Calculations on Ac2Rh2I (actinium rhodium iodide) in P-6m2 with r²SCAN+rVV10 yield a spectral width of the indefinite-permittivity range of 0.09 eV and an average interband ε₂ between 800 and 2500 nm of 15.
With r²SCAN, we obtain for LaAu5 intermetallic in P6/mmm a spectral width of the indefinite-permittivity range of 0.00 eV and an average interband ε₂ between 800 and 2500 nm of 34.
With r²SCAN, we obtain for NiRh4In5 intermetallic in P4/mmm a spectral width of the indefinite-permittivity range of 0.00 eV and an average interband ε₂ between 800 and 2500 nm of 25.
With r²SCAN, we obtain for Ca6MgNi intermetallic in R-3m a spectral width of the indefinite-permittivity range of 0.00 eV and an average interband ε₂ between 800 and 2500 nm of 35.
Calculations on PtSc6S4 (platinum scandium sulfide) in Cmcm with r²SCAN yield a spectral width of the indefinite-permittivity range of 0.00 eV and an average interband ε₂ between 800 and 2500 nm of 34.
With r²SCAN, we obtain for Mg4AuIn2 intermetallic in I4/mmm a spectral width of the indefinite-permittivity range of 0.00 eV and an average interband ε₂ between 800 and 2500 nm of 51.
Calculations on TiTaNbRh intermetallic in P4mm with r²SCAN yield a spectral width of the indefinite-permittivity range of 0.00 eV and an average interband ε₂ between 800 and 2500 nm of 60.
With r²SCAN, we obtain for Pd3BiP (palladium bismuth phosphide) in Pnma a spectral width of the indefinite-permittivity range of 0.00 eV and an average interband ε₂ between 800 and 2500 nm of 51.
With r²SCAN, we obtain for MgAg2In intermetallic in P4/mmm a spectral width of the indefinite-permittivity range of 0.00 eV and an average interband ε₂ between 800 and 2500 nm of 39.
Calculations on O3-TiNaS2 in R-3m with r²SCAN yield a spectral width of the indefinite-permittivity range of 0.45 eV and an average interband ε₂ between 800 and 2500 nm of 5.1.
With r²SCAN, we obtain for Cu5Sn intermetallic in C2 a spectral width of the indefinite-permittivity range of 0.00 eV and an average interband ε₂ between 800 and 2500 nm of 44.
Calculations on Sn2Sc4CN in P-3m1 with r²SCAN yield a spectral width of the indefinite-permittivity range of 0.00 eV and an average interband ε₂ between 800 and 2500 nm of 23.
Calculations on Mg3Rh4Ge (magnesium rhodium germanide) in P4/mmm with r²SCAN yield a spectral width of the indefinite-permittivity range of 0.00 eV and an average interband ε₂ between 800 and 2500 nm of 19.
Calculations on SrMg2Zn9 intermetallic in R-3m with r²SCAN yield a spectral width of the indefinite-permittivity range of 0.00 eV and an average interband ε₂ between 800 and 2500 nm of 60.
With r²SCAN, we obtain for Ag4In5 intermetallic in C2/m a spectral width of the indefinite-permittivity range of 0.00 eV and an average interband ε₂ between 800 and 2500 nm of 63.
With r²SCAN+rVV10, we obtain for BaScSe2 in R-3m a spectral width of the indefinite-permittivity range of 0.00 eV and an average interband ε₂ between 800 and 2500 nm of 4.2.
With r²SCAN+rVV10, we obtain for La8Te4SeS3 in R-3m a spectral width of the indefinite-permittivity range of 0.16 eV and an average interband ε₂ between 800 and 2500 nm of 29.
With r²SCAN, we obtain for CrSiSe2F in P4/mmm a spectral width of the indefinite-permittivity range of 0.00 eV and an average interband ε₂ between 800 and 2500 nm of 17.
Calculations on Sc4RhIr2Ga intermetallic in R-3m with r²SCAN yield a spectral width of the indefinite-permittivity range of 0.00 eV and an average interband ε₂ between 800 and 2500 nm of 50.
Calculations on Sr2IrAuN in P4/mmm with r²SCAN yield a spectral width of the indefinite-permittivity range of 0.00 eV and an average interband ε₂ between 800 and 2500 nm of 7.8.
Calculations on Nb4GeC2S in P-6m2 with r²SCAN yield a spectral width of the indefinite-permittivity range of 0.00 eV and an average interband ε₂ between 800 and 2500 nm of 45.
With r²SCAN, we obtain for Ca4Au5Zn2 intermetallic in P2/m a spectral width of the indefinite-permittivity range of 0.00 eV and an average interband ε₂ between 800 and 2500 nm of 33.
With r²SCAN, we obtain for Ca4Zn3Al in R-3m a spectral width of the indefinite-permittivity range of 0.00 eV and an average interband ε₂ between 800 and 2500 nm of 9.6.
Calculations on Ca2Ni3RhSi4 (calcium nickel rhodium silicide) in P-4m2 with r²SCAN yield a spectral width of the indefinite-permittivity range of 0.00 eV and an average interband ε₂ between 800 and 2500 nm of 42.